First-principles data

| crystal | system | theory | remark | result |
|---|---|---|---|---|
| intermediate in the aqueous oxidation of the Si-Si bond of Si(SiH3)2(OH)-SiH3 (a cluster model of silicon) by H2O2 | 2 further explicit waters, etchant at 1 mol/L, multistep oxidation; at this point: adduct | ωB97M-V/SMD//B3LYP-D4 | - | Si-Si Wiberg bond order (bond to the leaving group) 0.90; intrinsic atomic orbital charge on the central Si 0.69 e; intrinsic atomic orbital charge on the leaving Si 0.32 e |
| the first transition state in the aqueous oxidation of the Si-Si bond of SiH2(OH)-Si(SiH3)3 (a cluster model of silicon) by HO2⁻ | 3 further explicit waters, etchant at 1 mol/L, multistep oxidation; at this point: Si-O forms | ωB97M-V/SMD//B3LYP-D4 | - | Si-Si Wiberg bond order (bond to the leaving group) 0.93; intrinsic atomic orbital charge on the central Si 0.89 e; intrinsic atomic orbital charge on the leaving Si -0.22 e; Si-O Wiberg bond order (forming bond) 0.15 |
| second transition state in the aqueous oxidation of the Si-Si bond of SiH2(OH)-Si(OH)3 (a cluster model of silicon) by HO2⁻ | 3 further explicit waters, etchant at 1 mol/L, multistep oxidation; at this point: Si-O forms, Si-Si breaks, O-O breaks and H transfer | ωB97M-V/SMD//B3LYP-D4 | - | Si-Si Wiberg bond order (bond to the leaving group) 0.70; intrinsic atomic orbital charge on the central Si 0.91 e; intrinsic atomic orbital charge on the leaving Si 1.46 e |
| intermediate in the aqueous cleavage of the Si-Si bond of SiH(GeH3)(SiH3)-SiH3 (a cluster model of SiGe) by HF2⁻ | 3 further explicit waters, etchant at 1 mol/L, associative path; at this point: adduct | ωB97M-V/SMD//B3LYP-D4 | - | Si-Si Wiberg bond order (bond to the leaving group) 0.97; intrinsic atomic orbital charge on the central Si 0.43 e; intrinsic atomic orbital charge on the leaving Si 0.35 e; Si-F Wiberg bond order (new bond) 0.30 |
| the first transition state in the aqueous cleavage of the Si-Si bond of Si(OH)3-SiH3 (a cluster model of silicon) by HF with HCl | 3 further explicit waters, etchant at 1 mol/L, its parts already together, associative path; at this point: Si-F forms and H transfer | ωB97M-V/SMD//B3LYP-D4 | - | Si-Si Wiberg bond order (bond to the leaving group) 0.91; intrinsic atomic orbital charge on the central Si 1.51 e; intrinsic atomic orbital charge on the leaving Si 0.35 e; Si-F Wiberg bond order (forming bond) 0.19 |
| the second intermediate in the aqueous cleavage of the Si-Si bond of SiF-Si under the dimer of a nine-atom cage cut from Si(100) and capped with H (a cluster model of silicon) by HF2⁻ | 3 further explicit waters, etchant at 1 mol/L, associative path; at this point: with the bond broken and a new group on the center | ωB97M-V/SMD//B3LYP-D4 | - | Si-Si Wiberg bond order (bond to the leaving group) 0.04; intrinsic atomic orbital charge on the central Si 1.15 e; intrinsic atomic orbital charge on the leaving Si -0.26 e |
| the intermediate in the aqueous cleavage of the Si-Si bond of SiH(SiH3)2-SiH3 (a cluster model of silicon) by HO2⁻ (keeping its O-O bond) | 3 further explicit waters, etchant at 1 mol/L, associative path; at this point: adduct | ωB97M-V/SMD//B3LYP-D4 | - | Si-Si Wiberg bond order (bond to the leaving group) 0.97; intrinsic atomic orbital charge on the central Si 0.20 e; intrinsic atomic orbital charge on the leaving Si 0.38 e; Si-O Wiberg bond order (new bond) 0.29 |
| second transition state in the aqueous oxidation of the Si-Si bond of SiF-Si under the dimer of a nine-atom cage cut from Si(100) and capped with H (a cluster model of silicon) by peracetic acid | 3 further explicit waters, etchant at 1 mol/L, multistep oxidation; at this point: Si-O forms, Si-Si breaks, O-O breaks and H transfer | ωB97M-V/SMD//B3LYP-D4 | - | Si-Si Wiberg bond order (bond to the leaving group) 0.80; intrinsic atomic orbital charge on the central Si 0.78 e; intrinsic atomic orbital charge on the leaving Si 0.15 e |
| second transition state in the aqueous cleavage of the Si-Si bond of Si(SiH3)(OH)F-SiH3 (a cluster model of silicon) by HF | 3 further explicit waters, etchant at 1 mol/L, associative path; at this point: Si-Si breaks | ωB97M-V/SMD//B3LYP-D4 | - | Si-Si Wiberg bond order (bond to the leaving group) 0.20; intrinsic atomic orbital charge on the central Si 1.56 e; intrinsic atomic orbital charge on the leaving Si -0.24 e |
| first intermediate in the aqueous cleavage of the Si-Si bond of SiH3-SiH3 (a cluster model of silicon) by HO2⁻ (keeping its O-O bond) | 3 further explicit waters, etchant at 1 mol/L, associative path; at this point: adduct | ωB97M-V/SMD//B3LYP-D4 | - | Si-Si Wiberg bond order (bond to the leaving group) 0.97; intrinsic atomic orbital charge on the central Si 0.52 e; intrinsic atomic orbital charge on the leaving Si 0.33 e; Si-O Wiberg bond order (new bond) 0.31 |
| first intermediate in the aqueous cleavage of the Si-Si bond of SiH2(OH)-Si(SiH3)2GeH3 (a cluster model of SiGe) by OH⁻ | 3 further explicit waters, etchant at 1 mol/L, associative path; at this point: adduct | ωB97M-V/SMD//B3LYP-D4 | - | Si-Si Wiberg bond order (bond to the leaving group) 0.66; intrinsic atomic orbital charge on the central Si 1.10 e; intrinsic atomic orbital charge on the leaving Si -0.25 e |
| first transition state in the aqueous cleavage of the Si-Si bond of Si(OH)-Si across the dimer of a nine-atom cage cut from Si(100) and capped with H (a cluster model of silicon) by OH⁻ | 3 further explicit waters, etchant at 1 mol/L, direct path with no adduct; at this point: Si-O forms and Si-Si breaks | ωB97M-V/SMD//B3LYP-D4 | - | Si-Si Wiberg bond order (bond to the leaving group) 0.88; intrinsic atomic orbital charge on the central Si 0.63 e; intrinsic atomic orbital charge on the leaving Si -0.03 e; Si-O Wiberg bond order (forming bond) 0.10 |
| the second transition state in the aqueous cleavage of the Si-Si bond of Si(SiH3)2(OH)-SiH3 (a cluster model of silicon) by F⁻ | 1 further explicit water, etchant at 1 mol/L, associative path; at this point: Si-Si breaks | ωB97M-V/SMD//B3LYP-D4 | - | Si-Si Wiberg bond order (bond to the leaving group) 0.23; intrinsic atomic orbital charge on the central Si 1.06 e; intrinsic atomic orbital charge on the leaving Si -0.24 e |
| the transition state in the aqueous oxidation of the Si-Si bond of Si(SiH3)2(OH)-SiH3 (a cluster model of silicon) by Cl2 | 3 further explicit waters, etchant at 1 mol/L, one-step oxidation; at this point: 2 Si-Cl bonds form, Si-Si breaks and Cl-Cl breaks | ωB97M-V/SMD//B3LYP-D4 | - | Si-Si Wiberg bond order (bond to the leaving group) 0.74; intrinsic atomic orbital charge on the central Si 0.53 e; intrinsic atomic orbital charge on the leaving Si 0.39 e; Si-Cl Wiberg bond order (forming bond) 0.16 |
| transition state in the aqueous oxidation of the Si-Si bond of Si(BH3⁻)(SiH3)(OH)-SiH3 (a cluster model of silicon with boron) by H2O2 | 3 further explicit waters, etchant at 1 mol/L, one-step oxidation; at this point: 2 Si-O bonds form, Si-Si breaks, O-O breaks and 5 H transfers | ωB97M-V/SMD//B3LYP-D4 | - | Si-Si Wiberg bond order (bond to the leaving group) 0.73; intrinsic atomic orbital charge on the central Si 0.72 e; intrinsic atomic orbital charge on the leaving Si 0.40 e; Si-O Wiberg bond order (forming bond) 0.10 |
| the intermediate in the aqueous oxidation of the Si-Si bond of SiH2(OH)-SiH2BH3⁻ (a cluster model of boron-doped silicon) by HO2⁻ | 3 further explicit waters, etchant at 1 mol/L, multistep oxidation; at this point: adduct | ωB97M-V/SMD//B3LYP-D4 | continuum solvation is poor at so high a charge | Si-Si Wiberg bond order (bond to the leaving group) 0.95; intrinsic atomic orbital charge on the central Si 0.82 e; intrinsic atomic orbital charge on the leaving Si 0.26 e |